Calculated properties

Compound & System & Theory & Remark & Result \\
\hline
bare Ta(110) & ordered monolayer of the amine C18H39N (R-NH2 → RNH2*, R = octadecyl) & r²SCAN+rVV10 on rev-vdW-DF2 geometries & this kind of calculation missed its lab check & packing density with the lowest energy per molecule (out of 3.72, 4.35 and 5.21) 3.72 molecules/nm² \\
bare WC(0001), ending in W & ordered monolayer of the amine C4H11N (R-NH2 → RNH2*, R = butyl) & optB88-vdW on rev-vdW-DF2 geometries & this kind of calculation missed its lab check & packing density with the lowest energy per molecule (out of 3.9, 4.55 and 5.47) 3.90 molecules/nm² \\
uncovered (0001) surface of the hexagonal phase of La$_{2}$O$_{3}$ & ordered monolayer of the amine C4H11N (R-NH2 → RNH2*, R = butyl) & rev-vdW-DF2 & this kind of calculation missed its lab check & packing density with the lowest energy per molecule (out of 2.99, 3.74 and 4.99) 2.99 molecules/nm² \\
adsorbate-free rutile-type TiO$_{2}$(110) & ordered monolayer of the amine C18H39N (R-NH2 → RNH2*, R = octadecyl) & rev-vdW-DF2 & this kind of calculation missed its lab check; sensitive to the slab's thickness; at one density or more, not every molecule is bonded to the surface & packing density with the lowest energy per molecule (out of 2.61, 3.49 and 5.23) 2.61 molecules/nm² \\
bare ZrN(100) & ordered monolayer of the carboxylic acid C11H5F17O2 (R-COOH → RCOO* + ½ H2, R = 1H,1H,2H,2H-perfluorodecyl) & r²SCAN+rVV10 on rev-vdW-DF2 geometries & this kind of calculation missed its lab check & packing density with the lowest energy per molecule (out of 2.73, 3.18 and 3.82) 2.73 molecules/nm² \\
unmodified rhodium (111) & ordered monolayer of the thiol C12H10S (R-SH → RS* + ½ H2, R = biphenyl-4-yl) & optB88-vdW on rev-vdW-DF2 geometries & this kind of calculation missed its lab check & packing density with the lowest energy per molecule (out of 3.22, 4.02 and 4.6) 3.22 molecules/nm² \\
bare Ag(111) & ordered monolayer of the thiol C7H8S (R-SH → RS* + ½ H2, R = benzyl) & r²SCAN+rVV10 on rev-vdW-DF2 geometries & this kind of calculation missed its lab check; without the metal adatoms that real thiolates bind & packing density with the lowest energy per molecule (out of 3.47, 3.97 and 4.63) 4.63 molecules/nm² \\
bare Al(111) & ordered monolayer of the amine C4H11N (R-NH2 → RNH2*, R = butyl) & rev-vdW-DF2 & this kind of calculation missed its lab check & packing density with the lowest energy per molecule (out of 3.63, 4.15 and 4.84) 3.63 molecules/nm² \\
unmodified RuAl (110) surface & ordered monolayer of the thiol C11H25NS (R-SH → RS* + ½ H2, R = 11-aminoundecyl) & rev-vdW-DF2 & this kind of calculation missed its lab check; r2SCAN+rVV10's magnetism here may be an artefact & packing density with the lowest energy per molecule (out of 3.19, 3.99 and 5.32) 3.99 molecules/nm² \\
bare NiAl(110) & ordered monolayer of the carboxylic acid C13H26O2 (R-COOH → RCOO* + ½ H2, R = dodecyl) & BEEF-vdW on rev-vdW-DF2 geometries & this kind of calculation missed its lab check & packing density with the lowest energy per molecule (out of 3.46 and 4.33) 4.33 molecules/nm² \\
unmodified GaN (10$\bar{1}$0) surface & ordered monolayer of the amine C12H27N (R-NH2 → RNH2*, R = dodecyl) & optB88-vdW on rev-vdW-DF2 geometries & this kind of calculation missed its lab check; at one density or more, protons moved, so the layer isn't quite the equation's product & packing density with the lowest energy per molecule (out of 2.43, 3.04 and 4.06) 3.04 molecules/nm² \\
Ge(111), with one H on each top Ge atom & ordered monolayer of the alkyne C6H10 (Ge-H* + R-C≡CH → Ge-CH=CHR*, R = butyl) & rev-vdW-DF2 & this kind of calculation missed its lab check & packing density with the lowest energy per molecule (out of 3.61 and 4.81) 4.81 molecules/nm² \\
pristine m-ZrO$_{2}$(001) & ordered monolayer of the amine C10H6F17N (R-NH2 → RNH2*, R = 1H,1H,2H,2H-perfluorodecyl) & BEEF-vdW on rev-vdW-DF2 geometries & this kind of calculation missed its lab check; at one density or more, includes a rearrangement of the surface & packing density with the lowest energy per molecule (out of 1.86, 2.48 and 3.73) 2.48 molecules/nm² \\
unmodified gold (111) & ordered monolayer of the carboxylic acid C12H24O3 (R-COOH → RCOO* + ½ H2, R = 11-hydroxyundecyl) & rev-vdW-DF2 & this kind of calculation missed its lab check; without the herringbone reconstruction & packing density with the lowest energy per molecule (out of 3.92, 4.58 and 5.49) 5.49 molecules/nm² \\
unmodified iridium (111) & ordered monolayer of the alcohol C4H10O (R-OH → RO* + ½ H2, R = butyl) & BEEF-vdW on rev-vdW-DF2 geometries & this kind of calculation missed its lab check & packing density with the lowest energy per molecule (out of 3.93, 4.49 and 5.24) 5.24 molecules/nm² \\
bare tetragonal SrTiO3(001), SrO-ended & ordered monolayer of the alcohol C12H26O (R-OH → RO* + H*, R = dodecyl, H* on a surface anion) & r²SCAN+rVV10 on rev-vdW-DF2 geometries & this kind of calculation missed its lab check & packing density with the lowest energy per molecule (out of 3.3 and 4.95) 3.30 molecules/nm² \\
hydroxylated rutile SnO2(110), with 4.7 terminal OH and 4.7 bridging OH per nm² & ordered monolayer of the aminosilane C10H17NSi (O-H* + R-SiMe2(NMe2) → O-SiMe2R* + HNMe2, R = phenyl) & BEEF-vdW on rev-vdW-DF2 geometries & this kind of calculation missed its lab check; sensitive to the slab's thickness & packing density with the lowest energy per molecule (out of 2.33 and 3.11) 2.33 molecules/nm² \\
bare CoSi2(111), ending in a Si-Co-Si trilayer & ordered monolayer of the thiol C12H26S (R-SH → RS* + ½ H2, R = dodecyl) & rev-vdW-DF2 & this kind of calculation missed its lab check & packing density with the lowest energy per molecule (out of 3.28, 4.1 and 5.47) 3.28 molecules/nm² \\
unmodified cobalt (0001) & ordered monolayer of the phosphonic acid C12H24F3O3P (R-PO(OH)2 → RPO3H* + ½ H2, R = 12,12,12-trifluorododecyl) & r²SCAN+rVV10 on rev-vdW-DF2 geometries & this kind of calculation missed its lab check & packing density with the lowest energy per molecule (out of 3.17, 3.81 and 4.76) 3.81 molecules/nm² \\
hydroxylated α-quartz SiO$_{2}$(0001) (9.7 geminal silanols/nm²) & ordered monolayer of the aminosilane C10H12F5NSi (O-H* + R-SiMe2(NMe2) → O-SiMe2R* + HNMe2, R = pentafluorophenyl) & rev-vdW-DF2 & this kind of calculation missed its lab check; at one density or more, includes a rearrangement of the surface & packing density with the lowest energy per molecule (out of 1.95, 2.44 and 3.25) 1.95 molecules/nm² \\
unmodified platinum (111) & ordered monolayer of the carboxylic acid C12H24O2 (R-COOH → RCOO* + ½ H2, R = undecyl) & optB88-vdW on rev-vdW-DF2 geometries & this kind of calculation missed its lab check & packing density with the lowest energy per molecule (out of 3.75, 4.28 and 5) 5.00 molecules/nm² \\
unmodified AlN (10$\bar{1}$0) surface & ordered monolayer of the sulfonic acid C12H26O3S (R-SO3H → RSO3* + H*, R = dodecyl, H* on a surface anion) & optB88-vdW on rev-vdW-DF2 geometries & this kind of calculation missed its lab check & packing density with the lowest energy per molecule (out of 2.59, 3.24 and 4.32) 3.24 molecules/nm² \\
unmodified palladium (111) & ordered monolayer of the amine C6H7N (R-NH2 → RNH2*, R = phenyl) & optB88-vdW on rev-vdW-DF2 geometries & this kind of calculation missed its lab check; r2SCAN+rVV10's magnetism here may be an artefact; at one density or more, not every molecule is bonded to the surface; at one density or more, without spin, though the layer may be magnetic & packing density with the lowest energy per molecule (out of 3.81, 4.36 and 5.09) 3.81 molecules/nm² \\
bare wurtzite ZnO(10-10) & ordered monolayer of the phosphonic acid C12H24F3O3P (R-PO(OH)2 → RPO3H* + H*, R = 12,12,12-trifluorododecyl, H* on a surface anion) & r²SCAN+rVV10 on rev-vdW-DF2 geometries & this kind of calculation missed its lab check; at one density or more, protons moved, so the layer isn't quite the equation's product & packing density with the lowest energy per molecule (out of 2.39, 2.98 and 3.98) 2.98 molecules/nm² \\
unmodified rhenium (0001) & ordered monolayer of the thiol C6H6S (R-SH → RS* + ½ H2, R = phenyl) & rev-vdW-DF2 & this kind of calculation missed its lab check; at one density or more, a ring has leant over, and binds through its carbons & packing density with the lowest energy per molecule (out of 3.81, 4.36 and 5.08) 3.81 molecules/nm² \\
bare MgO(100) & ordered monolayer of the carboxylic acid C11H5F17O2 (R-COOH → RCOO* + H*, R = 1H,1H,2H,2H-perfluorodecyl, H* on a surface anion) & BEEF-vdW on rev-vdW-DF2 geometries & this kind of calculation missed its lab check & packing density with the lowest energy per molecule (out of 2.84, 3.25 and 3.79) 3.25 molecules/nm² \\
unmodified RuO$_{2}$ (110) surface & ordered monolayer of the carboxylic acid C13H26O2 (R-COOH → RCOO* + H*, R = dodecyl, H* on a surface anion) & BEEF-vdW on rev-vdW-DF2 geometries & this kind of calculation missed its lab check; r2SCAN+rVV10's magnetism here may be an artefact; at one density or more, not every molecule is bonded to the surface; at one density or more, protons moved, so the layer isn't quite the equation's product; at one density or more, without spin, though the layer may be magnetic & packing density with the lowest energy per molecule (out of 2.55, 3.4 and 5.1) 2.55 molecules/nm² \\
unpassivated (010) face of β-Ga$_{2}$O$_{3}$ & ordered monolayer of the thiol C8H18S (R-SH → RS* + H*, R = octyl, H* on a surface anion) & optB88-vdW on rev-vdW-DF2 geometries & this kind of calculation missed its lab check & packing density with the lowest energy per molecule (out of 1.46, 2.91 and 4.37) 1.46 molecules/nm² \\
hydroxylated α-Al2O3(0001), with 15.3 bridging OH per nm² & ordered monolayer of the aminosilane C10H12F5NSi (O-H* + R-SiMe2(NMe2) → O-SiMe2R* + HNMe2, R = pentafluorophenyl) & rev-vdW-DF2 & this kind of calculation missed its lab check; at one density or more, includes a rearrangement of the surface & packing density with the lowest energy per molecule (out of 2.04, 2.56 and 3.41) 2.04 molecules/nm² \\
clean Ta-terminated θ-TaN(0001) & ordered monolayer of the carboxylic acid C19H38O2 (R-COOH → RCOO* + ½ H2, R = octadecyl) & r²SCAN+rVV10 on rev-vdW-DF2 geometries & this kind of calculation missed its lab check; at one density or more, a carboxylate has bent over, and binds through its carbon too; at one density or more, a packing with broken molecules is lower, so the layer may not last & packing density with the lowest energy per molecule (out of 3.84, 4.48 and 5.38) 3.84 molecules/nm² \\
bare rutile GeO2(110) & ordered monolayer of the phosphonic acid C18H39O3P (R-PO(OH)2 → RPO3H* + H*, R = octadecyl, H* on a surface anion) & rev-vdW-DF2 & this kind of calculation missed its lab check; sensitive to the slab's thickness; at one density or more, not every molecule is bonded to the surface; at one density or more, protons moved, so the layer isn't quite the equation's product & packing density with the lowest energy per molecule (out of 2.8, 3.74 and 4.2) 2.80 molecules/nm² \\
β-Si$_{3}$N$_{4}$(0001) terminated with 6.0 OH nm⁻² and 6.0 NH nm⁻² & ordered monolayer of the silanetriol C6H3F5O3Si (O-H* + R-Si(OH)3 → O-Si(OH)2R* + H2O, R = pentafluorophenyl) & r²SCAN+rVV10 on rev-vdW-DF2 geometries & this kind of calculation missed its lab check; the silanes aren't cross-linked & packing density with the lowest energy per molecule (out of 2 and 4) 2.00 molecules/nm² \\